First-principles data

When CdZnSi2O6 (space group R3) (+3% uniaxial strain along [1-100]) is calculated with PBE0, the calculated electronic band gap is 5.52 eV.